Computed values

| Crystal | Space group | Case | Theory | Remark | Result |
|---|---|---|---|---|---|
| rhombohedral Bi2Se3 | R-3m, #166 | interstitial Pd atom, chemical potentials referenced to the elemental phases | HSE06 | a lower state may be missing; a hybrid suits this metal reservoir poorly; not checked against measurements | formation energy for E_F in the middle of the band gap 0.16 eV; preferred defect charge q with the electron chemical potential at mid-gap 1 e; defect formation energy at the valence band maximum (q = +3) -0.48 eV; defect formation energy at the valence band maximum (q = +2) -0.46 eV; defect formation energy at the valence band maximum (q = +1) -0.26 eV; defect formation energy at the valence band maximum (q = 0) 0.23 eV |
| trigonal Te | - | substitutional Sb atom, chemical potentials referenced to the elemental phases | HSE06 | an unsure finite-size correction; not checked against measurements | formation energy for E_F in the middle of the band gap 0.14 eV |
| ordered ZnSe0.25S0.75 | P-43m, #215 | interstitial C atom, ordered compound, μ_i set to the pure elements | HSE06 | a lower state may be missing; not checked against measurements | formation energy for E_F in the middle of the band gap 5.34 eV; preferred defect charge q with the electron chemical potential at mid-gap 0.00 e; defect formation energy at the valence band maximum (q = +3) 3.41 eV; defect formation energy at the valence band maximum (q = +2) 3.70 eV; defect formation energy at the valence band maximum (q = +1) 4.16 eV; defect formation energy at the valence band maximum (q = 0) 5.34 eV |
| ordered Mg0.5Zn0.5O | Pmc21, #26 | Hf replacing Mg, ordered compound, μ_i set to the pure elements | rev-vdW-DF2 with HSE06 band edges | not checked against measurements | formation energy for E_F in the middle of the band gap -2.44 eV; preferred defect charge q with the electron chemical potential at mid-gap 2 e |
| ordered Mg0.75Cd0.25Te | P-43m, #215 | interstitial Na atom, ordered compound, μ_i set to the pure elements | rev-vdW-DF2 with HSE06 band edges | a lower state may be missing; not checked against measurements | formation energy for E_F in the middle of the band gap -0.50 eV; preferred defect charge q with the electron chemical potential at mid-gap 1 e |
| BiSbTe3 | P2/m, #10 | Y replacing Bi, ordered compound, μ_i set to the pure elements | rev-vdW-DF2 with HSE06 band edges | an unsure finite-size correction; not checked against measurements | formation energy for E_F in the middle of the band gap -2.85 eV; preferred defect charge q with the electron chemical potential at mid-gap 0.00 e |
| ZrSiO4 | I41/amd | interstitial Co, with the pure elements as reservoirs | HSE06 | a lower state may be missing; a hybrid suits this metal reservoir poorly; not checked against measurements | formation energy for E_F in the middle of the band gap 1.88 eV; preferred defect charge q with the electron chemical potential at mid-gap 1 e; defect formation energy at the valence band maximum (q = +3) -5.58 eV; defect formation energy at the valence band maximum (q = +2) -4.47 eV; defect formation energy at the valence band maximum (q = +1) -1.34 eV; defect formation energy at the valence band maximum (q = 0) 4.27 eV |
| C | Fd-3m | I on C's site, with the pure elements as reservoirs | rev-vdW-DF2 with HSE06 band edges | not checked against measurements | formation energy for E_F in the middle of the band gap 22.72 eV; preferred defect charge q with the electron chemical potential at mid-gap 1 e |
| ordered Ga0.875Al0.125As | F-43m, #216 | Sb replacing Al, ordered compound, μ_i set to the pure elements | r2SCAN with HSE06 band edges | not checked against measurements | formation energy for E_F in the middle of the band gap 2.88 eV; preferred defect charge q with the electron chemical potential at mid-gap 1 e |
| antimonselite (Sb2Se3) | - | Zr replacing Sb, substitutional on Wyckoff site 4c, surrounded by 5 selenium atoms at a mean 2.84 Å, atoms taken from and returned to the pure elements | rev-vdW-DF2 with HSE06 band edges | not checked against measurements | formation energy for E_F in the middle of the band gap -2.67 eV; preferred defect charge q with the electron chemical potential at mid-gap 1 e |
| luzonite Ga0.75Al0.25As | - | interstitial C atom, ordered compound, μ_i set to the pure elements | rev-vdW-DF2 with HSE06 band edges | a lower state may be missing; not checked against measurements | formation energy for E_F in the middle of the band gap 4.64 eV; preferred defect charge q with the electron chemical potential at mid-gap 0.00 e |
| ordered In0.5Al0.5P | P-4m2, #115 | Sr replacing In, chemical potentials referenced to the elemental phases | r2SCAN with HSE06 band edges | not checked against measurements | formation energy for E_F in the middle of the band gap 0.40 eV; preferred defect charge q with the electron chemical potential at mid-gap -1 e |
| zinc-blende InSb | F-43m | Er on In's site, with the pure elements as reservoirs | rev-vdW-DF2 with HSE06 band edges | an unsure finite-size correction; the guest's 4f shell is frozen; not checked against measurements | formation energy for E_F in the middle of the band gap -0.40 eV; preferred defect charge q with the electron chemical potential at mid-gap 0.00 e |
| ordered AlSb0.125As0.875 | F-43m, #216 | interstitial W atom, ordered compound, μ_i set to the pure elements | r2SCAN with HSE06 band edges | a lower state may be missing; not checked against measurements | formation energy for E_F in the middle of the band gap 3.97 eV; preferred defect charge q with the electron chemical potential at mid-gap 1 e |
| As2Se3 | C2/m, #12 | Re replacing As, 4i Wyckoff site, 6 Se neighbours, mean distance 2.68 Å, chemical potentials set to the elemental phases | rev-vdW-DF2 with HSE06 band edges | not checked against measurements | formation energy for E_F in the middle of the band gap 0.84 eV; preferred defect charge q with the electron chemical potential at mid-gap 1 e |
| CaF2 | Fm-3m | interstitial Cr, with the pure elements as reservoirs | rev-vdW-DF2 with HSE06 band edges | a lower state may be missing; an unsure finite-size correction; not checked against measurements | formation energy for E_F in the middle of the band gap 2.97 eV; preferred defect charge q with the electron chemical potential at mid-gap 2 e |
| ordered Mg0.125Zn0.875Se | F-43m, #216 | Ag replacing Zn, at the 4b lattice site of an ordered alloy, with 4 selenium neighbours averaging 2.47 Å from the site, atoms exchanged with the pure elemental phases | HSE06 | not checked against measurements | formation energy for E_F in the middle of the band gap 1.81 eV; preferred defect charge q with the electron chemical potential at mid-gap -1 e; defect formation energy at the valence band maximum (q = 0) 2.48 eV; defect formation energy at the valence band maximum (q = -1) 3.05 eV |
| ordered In0.25Al0.75P | P-43m, #215 | Pd replacing In, ordered compound, μ_i set to the pure elements | rev-vdW-DF2 with HSE06 band edges | not checked against measurements | formation energy for E_F in the middle of the band gap 1.73 eV; preferred defect charge q with the electron chemical potential at mid-gap -1 e |
| ordered Ga0.5Al0.5Sb | P-4m2, #115 | W replacing Ga, ordered compound, μ_i set to the pure elements | HSE06 | a hybrid suits this metal reservoir poorly; not checked against measurements | formation energy for E_F in the middle of the band gap 4.18 eV; preferred defect charge q with the electron chemical potential at mid-gap 1 e; defect formation energy at the valence band maximum (q = +1) 3.64 eV; defect formation energy at the valence band maximum (q = 0) 4.27 eV; defect formation energy at the valence band maximum (q = -1) 5.25 eV |
| macedonite (TiPbO3) | - | Ba replacing Ti, chemical potentials referenced to the elemental phases | r2SCAN with HSE06 band edges | not converged with the cell's size; not checked against measurements | formation energy for E_F in the middle of the band gap 4.74 eV; preferred defect charge q with the electron chemical potential at mid-gap -2 e |
| Aurivillius-phase Ta2Bi2SrO9 | Cmc21, #36 | Zn replacing Bi, chemical potentials referenced to the elemental phases | rev-vdW-DF2 with HSE06 band edges | not checked against measurements | formation energy for E_F in the middle of the band gap 1.21 eV; preferred defect charge q with the electron chemical potential at mid-gap -1 e |
| LiNbO3-type TaLiO3 | - | Se replacing O, chemical potentials referenced to the elemental phases | rev-vdW-DF2 with HSE06 band edges | not checked against measurements | formation energy for E_F in the middle of the band gap 5.65 eV; preferred defect charge q with the electron chemical potential at mid-gap 2 e |
| ordered Ga0.75Al0.25P | P-43m, #215 | Pd replacing Al, ordered compound, μ_i set to the pure elements | HSE06 | a hybrid suits this metal reservoir poorly; not checked against measurements | formation energy for E_F in the middle of the band gap 2.33 eV; preferred defect charge q with the electron chemical potential at mid-gap -1 e; defect formation energy at the valence band maximum (q = +1) 2.18 eV; defect formation energy at the valence band maximum (q = 0) 2.62 eV; defect formation energy at the valence band maximum (q = -1) 3.48 eV; defect formation energy at the valence band maximum (q = -2) 5.09 eV |
| alpha-Bi2Te3 | - | interstitial N atom, chemical potentials referenced to the elemental phases | r2SCAN+rVV10 with HSE06 band edges | a lower state may be missing; not checked against measurements | formation energy for E_F in the middle of the band gap 2.54 eV; preferred defect charge q with the electron chemical potential at mid-gap -1 e |
| CdTe | - | Bi replacing Cd, chemical potentials referenced to the elemental phases | rev-vdW-DF2 with HSE06 band edges | not checked against measurements | formation energy for E_F in the middle of the band gap 1.24 eV; preferred defect charge q with the electron chemical potential at mid-gap 1 e |
| ordered Hf0.5Zr0.5O2 | Cmmm, #65 | interstitial Pd atom, chemical potentials referenced to the elemental phases | HSE06 | a lower state may be missing; a hybrid suits this metal reservoir poorly; not checked against measurements | formation energy for E_F in the middle of the band gap 3.37 eV; preferred defect charge q with the electron chemical potential at mid-gap 1 e; defect formation energy at the valence band maximum (q = +4) -4.86 eV; defect formation energy at the valence band maximum (q = +3) -3.55 eV; defect formation energy at the valence band maximum (q = +2) -1.90 eV; defect formation energy at the valence band maximum (q = +1) 0.69 eV |
| cubic ZnS | - | Ba replacing Zn, chemical potentials referenced to the elemental phases | r2SCAN with HSE06 band edges | not converged with the cell's size; not checked against measurements | formation energy for E_F in the middle of the band gap -0.42 eV; preferred defect charge q with the electron chemical potential at mid-gap 0.00 e |
| YAG (Y3Al5O12) | Ia-3d | Fe on Al's site, on the 24d site with 4 O neighbours at a mean 1.77 Å, with the pure elements as reservoirs | rev-vdW-DF2 with HSE06 band edges | not checked against measurements | formation energy for E_F in the middle of the band gap 4.72 eV; preferred defect charge q with the electron chemical potential at mid-gap 0.00 e |
| SnZn2O4 | P4122, #91 | interstitial As atom, chemical potentials referenced to the elemental phases | rev-vdW-DF2 with HSE06 band edges | a lower state may be missing; an unsure finite-size correction; not checked against measurements | formation energy for E_F in the middle of the band gap 1.37 eV; preferred defect charge q with the electron chemical potential at mid-gap 3 e |
| wurtzite CdSe | P63mc | Rh on Cd's site, with the pure elements as reservoirs | r2SCAN+rVV10 with HSE06 band edges | not checked against measurements | formation energy for E_F in the middle of the band gap 2.41 eV; preferred defect charge q with the electron chemical potential at mid-gap 0.00 e |
| ZnTe | - | Pt replacing Zn, chemical potentials referenced to the elemental phases | r2SCAN+rVV10 with HSE06 band edges | not checked against measurements | formation energy for E_F in the middle of the band gap 1.98 eV; preferred defect charge q with the electron chemical potential at mid-gap -1 e |